SnZr2Pb3O9 (Pm, no. 6) by PBEsol (remark: doubtful: it relaxed to a cell whose proportions differ from the given one's by over 8%) -> conduction-band effective mass 0.38 m_0
Al3B2As5 (R3m) by PBEsol -> conduction-band effective mass 0.23 m_0
Cs2FI (P4/mbm) by PBEsol -> conduction-band effective mass 0.36 m_0
MgZn3O4 (P3m1), +0.8% biaxial strain in the (0001) plane by GLLB-SC -> conduction-band effective mass 0.29 m_0
SnZrBa2O6 (P4/mmm, no. 123) by LDA -> conduction-band effective mass 0.31 m_0
ordered Mg0.5Cd0.5Ge0.5Si0.5O3 (R3, no. 146), +1.5% biaxial strain in the (0001) plane by PBEsol -> conduction-band effective mass 0.29 m_0
LiNa5S6 (Amm2, no. 38), +1.6% biaxial strain in the (010) plane by WC -> conduction-band effective mass 0.35 m_0
ordered Sn0.125Si0.875C (R3m, no. 160) by PBE (remark: doubtful: the gap is so narrow that the bands may be inverted) -> conduction-band effective mass 0.31 m_0
lithium metaantimonate (R-3, no. 148), -3% biaxial strain in the (11-20) plane by PBE -> conduction-band effective mass 0.43 m_0
ScBN2 (Pmn21, no. 31) by LDA -> conduction-band effective mass 0.75 m_0
ZrHf2O6 (P-3m1, no. 164) by LDA (VWN) -> conduction-band effective mass 0.95 m_0
SnSi6Ge7 (R3), -0.8% biaxial strain in the (0001) plane by GFN1-xTB (tight binding) -> conduction-band effective mass 0.32 m_0
AlGaHfMoO8 (Cm), -2.4% biaxial strain in the (010) plane by vdW-DF-C09 (remark: doubtful) -> conduction-band effective mass 1.48 m_0
Sn3HfO8 (C222, no. 21), -2.25% biaxial strain in the (001) plane, other dimensions held by PBEsol -> conduction-band effective mass 0.33 m_0
GaInO3 (C2/m, no. 12), at 4 GPa by PBEsol -> conduction-band effective mass 0.19 m_0
Mg2GeSiN4 (P21), +1% biaxial strain in the (010) plane by PBE+D3 -> conduction-band effective mass 0.30 m_0
CsLiMoS4 (F-43m) by PBEsol -> conduction-band effective mass 3.18 m_0
ordered Si0.5Ge2.5N4 (Pm, no. 6), +1.5% biaxial strain in the (001) plane, other dimensions held by LDA -> conduction-band effective mass 0.29 m_0
gamma-phosphorus(V) nitride (Imm2, no. 44), -3.6% biaxial strain in the (001) plane by rSCAN -> conduction-band effective mass 1.26 m_0
GeBi3SbTe7 (P3m1, no. 156), +2.4% uniaxial strain along [11-20], other dimensions held by rev-vdW-DF2 (remark: doubtful: the gap is so narrow that the bands may be inverted) -> conduction-band effective mass 0.11 m_0
ordered Cd0.75Zn0.25S0.5Se0.5 (Pm, no. 6) by PBE -> conduction-band effective mass 0.09 m_0
Ga3Ru (P42/mnm, no. 136) by PBEsol -> conduction-band effective mass 0.62 m_0
HfTi3O8 (Cmmm) by GLLB-SC (remark: doubtful) -> conduction-band effective mass 1.13 m_0
ordered Mg0.5Cd0.5SnO3 (Pmn21, no. 31) by PBE -> conduction-band effective mass 0.20 m_0
AlB5P6 (P-6m2, no. 187) by LDA -> conduction-band effective mass 0.40 m_0
TeMoO6 (P4/mbm, no. 127) by r2SCAN (remark: doubtful) -> conduction-band effective mass 0.21 m_0
TaPb2ScO6 (Pmm2, no. 25) by PBE -> conduction-band effective mass 0.35 m_0
SbBN2 (C2/m, no. 12), +2.4% biaxial strain in the (100) plane by rVV10 (remark: doubtful: the gap is so narrow that the bands may be inverted) -> conduction-band effective mass 0.52 m_0
Al2In2S5O (C2, no. 5), -1% uniaxial strain along [100] by r2SCAN -> conduction-band effective mass 0.19 m_0
In4Ga4SSe7 (P3m1), +1.5% biaxial strain in the (0001) plane by PBEsol+D3 (remark: doubtful: the gap is so narrow that the bands may be inverted) -> conduction-band effective mass 0.08 m_0
Al2NP (Cm, no. 8) by r2SCAN -> conduction-band effective mass 0.31 m_0
hexagonal cadmium(II) telluride by r2SCAN -> conduction-band effective mass 0.09 m_0; vs expt.: CdTe (zincblende, F-43m): electron mass = 0.11 m_e (300 K)